{"formula": "wurtzite gallium mononitride", "sg": "P6_3mc", "case": "Nb replacing Ga (Nb_Ga), total magnetic moment 0 μB for q = +2 and 1 μB for q = +1", "xc": "DD-r²SCAN + one-dimensional multiphonon theory with HSE06 coupling", "remark": "from an extrapolated curve; other routes probably dominate; such values missed their lab check badly, and real capture can be far faster", "direct multiphonon capture cross-section at 300 K (electron capture at charge +2) [cm²]": 7.4e-18}
{"formula": "monoclinic hafnium dioxide", "sg": "P2_1/c", "case": "Nb replacing Hf adjacent to the O vacancy (Nb_Hf–V_O), O site with 4 Hf ligands, mean bond length 2.20 Å, net spin moment 2 μB when the charge is -1 and 1 μB when it is -2", "xc": "HISS + one-dimensional multiphonon theory with HSE06 coupling", "remark": "such values missed their lab check badly, and real capture can be far faster", "direct multiphonon capture cross-section at 300 K (electron capture at charge -1) [cm²]": 5.7e-18}
{"formula": "β-trisilicon tetranitride", "sg": "P6_3/m", "case": "Zn replacing Si (Zn_Si), total magnetic moment 2 μB for q = 0 and 1 μB for q = -1", "xc": "HISS + one-dimensional multiphonon theory with HSE06 coupling", "remark": "from an extrapolated curve; near or past the s-wave limit, so it only shows fast capture; such values missed their lab check badly, and real capture can be far faster", "direct multiphonon capture cross-section at 300 K (hole capture at charge -1) [cm²]": 1.9e-12}
{"formula": "4H-carborundum", "case": "Be replacing C (Be_C), quasi-cubic (k) C site, total magnetic moment 0 μB for q = +2 and 1 μB for q = +1, metastable configuration for q = +1", "xc": "DD-r²SCAN + one-dimensional multiphonon theory with HSE06 coupling", "remark": "it has rearranged away from the named sites; one charge is never the lowest (negative U); from an extrapolated curve; other routes probably dominate; such values missed their lab check badly, and real capture can be far faster", "direct multiphonon capture cross-section at 300 K (electron capture at charge +2) [cm²]": 1.2e-22}
{"formula": "elemental silicon-I", "case": "substitutional Y (Y_Si), total magnetic moment 1 μB for q = 0 and 0 μB for q = -1", "xc": "r²SCAN + one-dimensional multiphonon theory with HSE06 coupling", "remark": "from an extrapolated curve; other routes probably dominate; such values missed their lab check badly, and real capture can be far faster", "direct multiphonon capture cross-section at 300 K (hole capture at charge -1) [cm²]": 2.2e-16}
{"formula": "indium gallium zinc oxide", "sg": "P2/m", "case": "Ga vacancy adjacent to the O vacancy (V_Ga–V_O), cation-ordered structure, O site coordinated by 2 Ga + 2 Zn (mean distance 1.99 Å), total magnetic moment 1 μB for q = 0 and 0 μB for q = -1", "xc": "HSE06 + one-dimensional multiphonon theory", "remark": "the carrier changes its orbital on the way; such values missed their lab check badly, and real capture can be far faster", "direct multiphonon capture cross-section at 300 K (electron capture at charge 0) [cm²]": 4.8e-18, "direct multiphonon capture cross-section at 150 K (electron capture at charge 0) [cm²]": 1.9e-18, "direct multiphonon capture cross-section at 450 K (electron capture at charge 0) [cm²]": 8e-18, "direct multiphonon capture coefficient at 300 K (electron capture at charge 0) [cm³/s]": 1.1e-10, "activation energy of the capture cross-section near 300 K (electron capture at charge 0) [eV]": 0.04}
{"formula": "alpha-aluminium oxide", "case": "O vacancy (V_O), total magnetic moment 0 μB for q = 0 and 1 μB for q = -1", "xc": "HSE06 + one-dimensional multiphonon theory", "remark": "one charge is never the lowest (negative U); from an extrapolated curve; such values missed their lab check badly, and real capture can be far faster", "direct multiphonon capture cross-section at 300 K (electron capture at charge 0) [cm²]": 1.4e-21, "direct multiphonon capture cross-section at 150 K (electron capture at charge 0) [cm²]": 1.8e-24, "direct multiphonon capture cross-section at 450 K (electron capture at charge 0) [cm²]": 3e-20, "direct multiphonon capture coefficient at 300 K (electron capture at charge 0) [cm³/s]": 2.7e-14, "activation energy of the capture cross-section near 300 K (electron capture at charge 0) [eV]": 0.22}
{"formula": "monoclinic ZrO2", "sg": "P21/c", "case": "S on O's site, on the O site with 3 Zr neighbours at a mean 2.09 Å, net spin 1 μB at charge +1 and 0 μB at charge 0", "xc": "HSE06 + one-dimensional multiphonon theory", "remark": "it has rearranged away from the named sites; one charge is never the lowest (negative U); the host also self-traps holes; depends on where the coupling is taken; such values missed their lab check badly, and real capture can be far faster", "direct multiphonon capture cross-section at 300 K (hole capture at charge 0) [cm²]": 4.4e-16, "direct multiphonon capture cross-section at 150 K (hole capture at charge 0) [cm²]": 4.3e-16, "direct multiphonon capture cross-section at 450 K (hole capture at charge 0) [cm²]": 5.5e-16, "direct multiphonon capture coefficient at 300 K (hole capture at charge 0) [cm³/s]": 2.8e-09, "activation energy of the capture cross-section near 300 K (hole capture at charge 0) [eV]": 0.01}